First-principles data

(11-20) HfZrCN surface in P3m1, film 4.8 angstroms in thickness by DFT-PBEsol -> density of states within about 0.2 eV of the Fermi level 0.577 states/eV per atom
Sc5Pt4Zn in P4/mmm by r2SCAN+rVV10 -> density of states within about 0.2 eV of the Fermi level 0.502 states/eV per atom
CoNiSi2 in P2_1 by DFT-r2SCAN -> density of states within about 0.2 eV of the Fermi level 0.388 states/eV per atom
TiNiSi2, thin film exposing the (100) face, thickness: approx. 11 Å, indexing: ordered cell by DFT-r2SCAN -> density of states within about 0.2 eV of the Fermi level 0.704 states/eV per atom
W2Al, thin film exposing the (11-20) face, parent-cubic {110} orientation, thickness of about 13 Å, with replacement of the outermost aluminum by germanium by DFT-HSE06 -> density of states within about 0.2 eV of the Fermi level 0.342 states/eV per atom
TaW in Fd-3m, (110) surface, 9.1 Å film by v2-sregTM -> density of states within about 0.2 eV of the Fermi level 0.844 states/eV per atom
Pt4PdZn5 in P4/mmm, (110) surface, 4.0 Å film by DFT-r2SCAN -> density of states within about 0.2 eV of the Fermi level 0.316 states/eV per atom
LaFeCN in P4/nmm, (100) surface, 7.2 Å film by DFT-HSE06 -> density of states within about 0.2 eV of the Fermi level 0.281 states/eV per atom
(100) Ni5Ga2Sb surface in I4/mmm, film 7.5 angstroms in thickness by DFT-HSE06 (remark: doubtful: the average over energy may be far from the value at the Fermi level itself, and can even change the other way) -> density of states within about 0.2 eV of the Fermi level 0.367 states/eV per atom
PtPd2Cu in Cmcm by HSE12s -> density of states within about 0.2 eV of the Fermi level 0.972 states/eV per atom
(11-20) FeCoNi2 surface in P-3m1, film 6.2 angstroms in thickness by DFT-PBEsol -> density of states within about 0.2 eV of the Fermi level 1.164 states/eV per atom, spin polarisation near the Fermi level -71.24 %, largest spin moment on one atom 2.955 μB
(110) NiAu2Zn surface in P4mm, film 8.1 angstroms in thickness by SG4 -> density of states within about 0.2 eV of the Fermi level 0.490 states/eV per atom
Ca2Sc2Sb2P in I4/mmm by SG4 -> density of states within about 0.2 eV of the Fermi level 0.701 states/eV per atom
(010) Sc2FeC2 surface in C2/m, film 9.2 angstroms in thickness by DFT-PBEsol -> density of states within about 0.2 eV of the Fermi level 0.606 states/eV per atom, spin polarisation near the Fermi level 19.17 %, largest spin moment on one atom 0.597 μB
(010) Ba2SrReO6 surface in C2/m, film 6.0 angstroms in thickness by DFT-HSE06 (remark: doubtful: the average over energy may be far from the value at the Fermi level itself, and can even change the other way) -> density of states within about 0.2 eV of the Fermi level 0.493 states/eV per atom
Ni5Cu in P4/mmm, (110) surface, 6.9 Å film by DFT-r2SCAN -> density of states within about 0.2 eV of the Fermi level 1.189 states/eV per atom, spin polarisation near the Fermi level -70.34 %, largest spin moment on one atom 0.879 μB